PET-MAD-S 1.6 (machine-learned potential) run on CaRuAsF in P4/nmm finished: G_VRH = 44.17 GPa, Young's modulus E in the Hill approximation = 112.9 GPa, C11 = 165.7 GPa, C12 = 72.54 GPa, C13 = 52.86 GPa, C33 = 103.7 GPa
PET-OMat-S (machine-learned potential) run on MgLaSn in I4/mmm finished: G_VRH = 32.56 GPa, Young's modulus E in the Hill approximation = 80.14 GPa, C11 = 88.18 GPa, C12 = 46.74 GPa, C13 = 18.99 GPa, C33 = 101.3 GPa
PET-OMAD-S (machine-learned potential) run on Sr₂Sc₂CuAgTe₆ in Amm2 finished: G_VRH = 19.04 GPa, Young's modulus E in the Hill approximation = 49.54 GPa, highest Γ-point phonon frequency of the simulation cell = 214.2 cm⁻¹, formation energy referenced to the Cmcm phases of SrScCuTe₃ and SrScAgTe₃ = 0.693 meV/atom, ν (Hill average) = 0.301, polycrystalline P-wave velocity = 3.315 km s⁻¹
PET-MAD-S 1.6 (machine-learned potential) run on SrMg₂Zn₂In₂ in R3̄m finished: G_VRH = 35.07 GPa, Young's modulus E in the Hill approximation = 83.41 GPa, C11 = 107.9 GPa, C12 = 27.51 GPa, C13 = 15.52 GPa, C33 = 77.40 GPa